Calculated properties

With r²SCAN-D4/SMD//B3LYP-D4, we obtain for Si-Si scission by H2F3⁻(aq) (Si model cluster: Si(SiH3)2(OH)-SiH3) (associative pathway, 3 additional explicit waters, etchant concentration 1 mol/L) (remark: this method missed its lab check) a free energy of activation ΔG_act (25 °C, max. rise from reactants or any prior minimum) of 75.9 kJ/mol and a log10 k (Eyring, per bond, k in s⁻¹, 25 °C, 1 M etchant) of -0.5.

Calculations on the gas-phase reaction ZnH(SMe) → ZnH + SMe with CCSD(T)//PBE0-D3(BJ) (remark: not checked against measurements) yield a bond dissociation enthalpy (BDE) at 298 K of 336.9 kJ/mol.

Calculations on intact adsorbed HfBr4 on (2×2)-O_hcp/Ru(0001) at θ_O = 0.25 (θ = 0.99 nm⁻²) with r²SCAN on r²SCAN+rVV10 geometries (remark: partly dissociated, with a bond stretched by over 18%; a bond of the surface opens) yield a work function with the adsorbate present of 5.33 eV.

Calculations on gaseous IrMeCl3⁺ (singlet, cation of: trichloro(methyl)iridium) with ωB97M-V//ωB97X-D3(BJ) yield a triplet energy relative to the singlet (without ZPE) of 0.38 eV.